gas-phase ligand-exchange reaction RuF5 + AlH3 → RuHF4 + AlH2F / r2SCAN-D4//ωB97X-D3(BJ) (remark: not checked against measurements) / Δ_rH(298 K) -250.8 kJ/mol
pair of neutral Sb and Re atoms in vacuum, b = 0 trajectory on the lowest electronic state found, as a function of relative translational energy / scalar-relativistic PBE0 (remark: not checked against measurements) / minimum interatomic separation R_min in a collision at 300 eV 0.998 Å / minimum interatomic separation R_min in a collision at 1000 eV 0.748 Å / minimum interatomic separation R_min in a collision at 3000 eV 0.551 Å
quartz (SiO2) (#154), pair made of a substitutional magnesium impurity at the silicon site and a substitutional nitrogen impurity at the oxygen site (Mg_Si–N_O), charge +1, C1 symmetry, atom: the defect's N, with 1 O and 1 Si as neighbours / DFT-r2SCAN / O-N-Si angle 138 °
pair of neutral He and V atoms in vacuum, lowest state identified, spin-unrestricted SCF / scalar-relativistic r2SCAN / N↑ − N↓ at 1.3 Å separation 5 / N↑ − N↓ at 1.4 Å separation 5 / N↑ − N↓ at 1.5 Å separation 5 / N↑ − N↓ at 1.6 Å separation 5 / N↑ − N↓ at 1.8 Å separation 5 / N↑ − N↓ at 2 Å separation 5
Al adatom on Al/Au-terminated fluorite AuAl2(110), unreconstructed / RPBE + transition-state theory with r2SCAN vibrations (remark: the same calculation in r2SCAN missed its lab check on pure metals' adatoms; this ideal face wouldn't be stable in equilibrium) / decimal logarithm of the defect diffusivity in cm²/s for surface migration along [-110] at 300 °C -5.1
CCHCC* → CHC* + C2* on Si-terminated PtSi(011) (b < a < c) / optB88-vdW//rev-vdW-DF2 (remark: the same calculation in rev-vdW-DF2 missed its lab check) / activation energy from the adsorbed reactant 2.08 eV
FeAl (Pm-3m), cleavage on the (110) plane, cut between atomic planes 2.01 Å apart, with Fe and Al outermost on both sides / DFT-r2SCAN (remark: a lower, probably false magnetic state was set aside) / rigid decohesion energy at an opening of 1.4 Å 4.017 J/m² / rigid decohesion energy at an opening of 1.9 Å 4.683 J/m² / rigid decohesion energy at an opening of 2.6 Å 5.083 J/m² / rigid decohesion energy at an opening of 3.6 Å 5.242 J/m² / unrelaxed cleavage energy at full separation 5.282 J/m²
a-InGaZnO (In:Ga:Zn = 5:1:3), O atom (bonded to 4 In; 3.55 Å from the defect) at interstitial H (charge +1; as a hydroxyl; nearest metals Zn at 2.3 Å, In at 2.6 Å, In at 2.7 Å, In at 2.8 Å and In at 2.9 Å) / DFT-r2SCAN (remark: not checked against measurements; a learned potential made the glass; without the cell's charged background, about 0.2 eV higher per unit of positive charge; with the core hole its sign may differ) / O 1s BE shift (initial state only) vs. mean O BE of the defect-free film 0.31 eV / change in the atom's initial-state O 1s binding energy on introducing the defect 0.21 eV
interstitial Co atom in fluorinated silicate glass (SiOF) containing 7% F, total cell charge +1, mean over cells of the lowest-energy site / DFT-r2SCAN (remark: this method missed its lab check; the glass is a bond-switching model) / d_min(Co–X), X = any neighbouring atom 2.06 Å
CHCHC(ads) on β-Mo2N(001) (Mo/N-term.) / rev-vdW-DF2 (remark: this method missed its lab check) / energy of formation from CH4(g) and H2(g) 3.35 eV
a shorted capacitor of tetragonal (P4mm) PbTiO3 (001) between RuO2-ended SrRuO3(001) electrodes, 17 cation planes thick, ending in PbO, cubic perovskite SrRuO3 strained to fit the film, abrupt single-domain model, with Sr in place of all the outermost cations at its top interface, polarized toward the top interface, planes counted from the interface that the polarization points away from / r2SCAN+rVV10 (remark: not checked against measurements) / LDOS at E_F (cation plane 7) 1.1e-06 per eV per cation / LDOS at E_F (cation plane 8) 1.1e-06 per eV per cation / LDOS at E_F (cation plane 9) 2.2e-06 per eV per cation / LDOS at E_F (cation plane 10) 8e-06 per eV per cation / LDOS at E_F (cation plane 11) 1.9e-05 per eV per cation / LDOS at E_F (cation plane 12) 0.00029 per eV per cation
elementary step NH3* + F* ⟶ NH2* + HF* on F-precovered Mo(110) at 10.7 F per nm², supercell area of 1.12 nm² / harmonic transition-state theory on RPBE//rev-vdW-DF2 (remark: an adsorbed state may be short-lived; the layer has a lower arrangement that the search missed; the layer rearranges into a higher form than its reference, and a lower one may exist) / log10 of the reverse reaction rate per site in s⁻¹ at unit coverages and 300 °C 9.7
reaction Mo((CH3)3CN)(N(CH3)2)* → Mo(N(CH3)2)* + (CH3)3CN* on Si-terminated Mo5Si3(110) / harmonic transition-state theory on r2SCAN+rVV10//rev-vdW-DF2 (remark: the same calculation in rev-vdW-DF2 missed its lab check on barriers; no saddle was found on the path) / log10 of the reverse reaction rate per site in s⁻¹ at unit coverages and 300 °C 8.8
B solute at the Σ5(310)[001] STGB in fcc Rh, most stable site, solute coverage of 1 atom per 0.91 nm² / DFT-r2SCAN / d_min(B-Rh) at the B solute 2.06 Å / net Bader charge of the B solute 0.22 e / Voronoi cell volume of the B solute 9.9 Å^3
am-In2O3, O atom (bonded to 3 In; to 4 In without the defect; 2.03 Å from the defect) at an O vacancy (charge +2; the missing O was bonded to 3 In; nearest metals In at 2.1 Å, In at 2.5 Å, In at 3.3 Å, In at 3.4 Å and In at 3.5 Å) / LAK on r2SCAN geometries (remark: such values missed their lab check; a learned potential made the glass; includes a lasting rearrangement of the glass; the sign means little, as η is near 1) / C_Q (e²qQ/h) of ¹⁷O 3.75 MHz
am-InGaZnO4, O atom (bonded to 1 In and 3 Zn; 3.28 Å from the defect) at an O vacancy (charge 0; the missing O was bonded to 1 In and 3 Zn; nearest metals In at 1.6 Å, Zn at 1.8 Å, Zn at 2.2 Å, Zn at 2.6 Å and In at 3.2 Å) / LAK on r2SCAN geometries (remark: such values missed their lab check; a learned potential made the glass) / C_Q (e²qQ/h) of ¹⁷O -2.58 MHz
pair of neutral Cr and I atoms in vacuum, b = 0 trajectory on the lowest electronic state found, as a function of relative translational energy / scalar-relativistic CCSD(T) (remark: not checked against measurements) / minimum interatomic separation R_min in a collision at 1 eV 1.927 Å / minimum interatomic separation R_min in a collision at 3 eV 1.841 Å / minimum interatomic separation R_min in a collision at 10 eV 1.660 Å / minimum interatomic separation R_min in a collision at 30 eV 1.423 Å / minimum interatomic separation R_min in a collision at 100 eV 1.134 Å / minimum interatomic separation R_min in a collision at 300 eV 0.872 Å
SiClF3 on Si-terminated NbSi2(10-12) / rev-vdW-DF2 (remark: this method missed its lab check on binding energies) / adsorption Gibbs free energy ΔG_ads(T, p) at T = 200 °C and p = 10 Pa, harmonic approximation 0.88 eV / adsorption Gibbs free energy ΔG_ads(T, p) at T = 300 °C and p = 10 Pa, harmonic approximation 1.11 eV / adsorption Gibbs free energy ΔG_ads(T, p) at T = 400 °C and p = 10 Pa, harmonic approximation 1.33 eV
reaction W(Cp)* → W* + (Cp)* on W(110) / rev-vdW-DF2 (remark: this method missed its lab check; no saddle, and the path may rise further) / activation energy along the proposed path, from the adsorbed reactant 0.13 eV
gas-phase reaction PEt2 → PEt + Et / ωB97M(2)//PBE0-D3(BJ) / ΔH_diss(298 K) of the bond 278.3 kJ/mol
C adatom on the Si-terminated TaSi2(10-12) surface, 1.0 C/nm², most stable site / BEEF-vdW on rescaled rev-vdW-DF2 geometries (remark: the same calculation in rev-vdW-DF2 missed its lab check on pure metals) / ΔE_ads(C) vs. CH4(g) − 2 H2(g) (< 0 exothermic) 1.96 eV
H-terminated Si(100)-(2×1) with one H per dimer atom, reaction Si-H* + InMe3 → Si-InMe2* + CH4 (ligand exchange on a hydrogen-ended surface), 1.18 nm² supercell / ωB97M-V//r2SCAN+rVV10 (remark: not checked against measurements) / adsorption energy of the reactant before it reacts (negative values mean binding) -0.52 eV / net reaction energy including product desorption, from separated reactants to separated products -1.17 eV / energy of reaction from isolated reactants to adsorbed products, before any product desorbs -1.38 eV / energy cost of desorbing the gaseous product from the surface 0.22 eV
periodic stack of TiO2 and HfO2 (001) layers sharing one rutile lattice, 1 and 1 cation planes in turn, stress-free, space group Cmm2, the ideal rutile cell's axes a ≤ b / DFT (LDA) (remark: the same calculation in PBEsol on the r2SCAN+rVV10 structure missed its lab check) / optical dielectric constant along the a axis 5.69 / high-frequency relative permittivity ε_∞ in the b direction 5.69 / c-axis electronic dielectric constant 6.10
interstitial H near the interface of nitrided SiO2 on the polar faces of 4H-SiC, 3.5 Å into the amorphous SiO2 from interface 1, the Si face, (0001), of 4H-SiC against nitrided SiO2, bonded to 1 C at charge +1, bonded to 1 Si at charge -1 / DFT-HSE06 (remark: one site in one model; a metastable level; its depth differs with its charge; this method missed its lab check; includes rebonding) / ΔQ (0/-1) 11.4 amu^½ Å